DFT results

compound & space group & system & functional & remark & result \\
\hline
Pt on W's site in amorphous W64B20N16 & - & mean over sites & DFT (r2SCAN) & not checked against measurements; a learned potential made the glass; sites were chosen for an easy hop of the host's atom & defect-pair binding energy with a neighbouring V_W (positive: attractive, negative: repulsive) 0.33 eV; E$_m$ into a neighbouring V_W 0.49 eV; activation energy of the vacancy hop relative to that of W itself (difference in barriers minus vacancy binding) -0.73 eV \\
reaction MoO2(acac)2* → MoO2(CH3C(O)CHC(CH2)O)(acac)* + H* on Mo(321) precovered with 5.4 Si per nm² & - & 1.67 nm² cell, acac: acetylacetonate & RPBE//rev-vdW-DF2 & the clean surface was searched harder than the layer; it binds differently on the clean surface & coverage-induced shift of the transition-state energy from its clean-surface value, both relative to the gas phase 2.90 eV \\
six-coordinate site of α-AlF$_3$(01$\bar{1}$2) & - & reaction Al* + 3 F* + 2 PMe3(g) → Al vacancy + AlF3(PMe3)2(g) at a top Al atom (originally bonded to 6 F), 1.92 nm² supercell & HSE06-D3(BJ)//r²SCAN+rVV10 & not checked against measurements & ΔE$_{overall}$ per atom removed 3.00 eV \\
amorphous InGaZnO$_4$ quenched at 270 K/ps & - & O atom (of a hydroxyl; neighbours Zn at 1.97 Å (which has 4 O), Zn at 2.06 Å (4 O), Ga at 2.10 Å (5 O); H at 0.984 Å; 0.98 Å from the defect) at interstitial H (charge +1; as a hydroxyl; nearest metals Zn at 2.3 Å, Zn at 2.5 Å, Ga at 2.7 Å, Ga at 3.0 Å and In at 3.0 Å) & HSE06 ΔSCF on r²SCAN geometries & a learned potential made the glass; without the cell's charged background, about 0.2 eV higher per unit of positive charge & O 1s core-level shift (CLS) from the mean O binding energy in the pristine film 1.51 eV \\
oxygen vacancy near the Al$_2$O$_3$/GaN(0001) interface & - & 1.1 Å into the amorphous Al2O3 from interface 2, the N face, (000-1), of GaN against Al2O3, total charge +2, reaction: among the atoms of H in the O vacancy + H on a nearby anion, a step that breaks N-H, Al-H, Al-O, Al-H and Al-O and forms N-Al, Al-H, Al-H and O-H & HSE06 + transition-state theory with a kT/h prefactor & one path at one site in one model; a more direct path may be much lower; not checked against measurements & lg(k$_f$/s⁻¹), ZPE-corrected, at 125 °C -1.6; lg(k$_f$/s⁻¹), ZPE-corrected, at 400 °C 4.6; log10 k$_r$ (s⁻¹, ZPE-corrected, T = 125 °C) -3.6; log10 k$_r$ (s⁻¹, ZPE-corrected, T = 400 °C) 3.4 \\
C adlayer on the Ir(100) surface & - & supercell area of 1.19 nm² & optB88-vdW//rev-vdW-DF2 & the surface itself rearranges; lies above a mixture of thinner and denser layers in rev-vdW-DF2 & integral formation energy per adsorbate at 8.4 nm⁻², CH$_4$(g)/H$_2$(g) references 1.45 eV; integral formation energy per adsorbate at 11.8 nm⁻², CH$_4$(g)/H$_2$(g) references 1.78 eV \\
β-ZrF4(100) & - & ligand transfer F* + SiCl(CH3)3 → Cl* + SiF(CH3)3, which hands Cl to a top Zr atom (originally bonded to 6 F), 1.54 nm² cell & RPBE//r²SCAN+rVV10 & not checked against measurements & energy of the deepest well located, relative to the separated reactants 0.08 eV; reaction energy from the most stable bound state found to the separated products -0.03 eV \\
MoO(OH)Br$_2$* + H* -> MoOBr$_2$* + H$_2$O* step on the Si-terminated Mo$_5$Si$_3$(110) slab & - & - & RPBE//rev-vdW-DF2 & this method puts whole depositions too far uphill & reaction energy relative to isolated adsorbed species, without coadsorbate interactions 0.87 eV \\
Co & P63/mmc & free-standing 3.96 nm thick (0001) film, 20 atomic layers & DFT (PBEsol) & not checked against measurements & energy per atom relative to the bulk crystal at 0 K 0.082 eV per atom; energy relative to bulk, normalised to the nominal surface area (T = 0 K) 2.53 J m⁻² \\
bare (0001) face of hexagonal-phase La$_2$O$_3$ & - & etch step *OH + *OH → *O + H2O(g) (H2O forming from OH and a neighbouring OH; once the site has reacted with 2 HBr), cell area 1.20 nm² & r²SCAN+rVV10 & charges from the smooth valence density & Bader charge of the reacting H atom at the transition state 0.64 e \\
H transfer from adsorbed H$_2$O$_2$ to the surface, leaving adsorbed OOH, on Rh(111) already bearing 1.9 MeCp ligands per square nanometer & - & supercell area of 1.57 nm² & r²SCAN+rVV10//rev-vdW-DF2 & the same calculation in rev-vdW-DF2 missed its lab check on clean surfaces' barriers; an adsorbed state may be short-lived; the slab's lower magnetic state isn't used & reverse activation barrier from the separately adsorbed products 0.95 eV \\
rutile TiO$_2$ & P4$_2$/mnm & Ga dopant on a Ti site, total magnetization (μB): 2 for q = +1, 1 for q = 0 & HISS & depends on the cell's size; from an extrapolated curve; such values missed their lab check & E$_{rel}$ (q = +1, from the q = 0 geometry) 1.49 eV; S (q = +1, from the q = 0 geometry) 38 \\